HfZrO4 (Pc), Si on Hf's site, an ordered alloy by HSE (remark: some electrons of Si_Hf(-2) may be the host's own) → spin magnetic moment in the -2 charge state 0 μB
Ni0.625Cu0.375O (Fm-3m), random alloy by HSE → theoretical bandgap energy 2.5 eV
(001)-oriented LaAuZn3 surface (Cmcm), outermost layer half a plane of Zn, subsurface LaAuZn by r²SCAN → workfunction 3.7 eV
GdRu2Ge2 (I4/mmm), (103) surface, ending in Ru over Ge by r²SCAN → Ru surface-atom displacement along the outward normal, referenced to the slab center -0.15 Å
(001)-oriented HfTi2Ni4Sb4 surface (I-42m), outermost layer half a plane of Ni, subsurface HfSb2 by r²SCAN → workfunction 4.1 eV
Lu3ScO6 (R-3), Lu self-interstitial by r2SCAN with HSE06 band edges → emission bandwidth at 300 K for hole capture by a center of charge +2 0.67 eV
diamond cubic Si (Fd-3m), Au on Si's site next to In on Si's site by HSE → pairing energy (Au_Si^+ + In_Si^0 -> (Au_Si-In_Si)^+, positive means attraction) 1.46 eV, pairing energy (Au_Si^+ + In_Si^- -> (Au_Si-In_Si)^0, positive means attraction) 1.38 eV, pairing energy (Au_Si^0 + In_Si^- -> (Au_Si-In_Si)^-, positive means attraction) 0.91 eV, pairing energy (Au_Si^- + In_Si^- -> (Au_Si-In_Si)^2-, positive means attraction) 0.52 eV
(120)-oriented lithium iron silicate surface (Pmn21), outermost layer Li, subsurface FeO, half a plane of O and LiO by r2SCAN+U → Li surface-atom displacement along the outward normal, referenced to the slab center -0.11 Å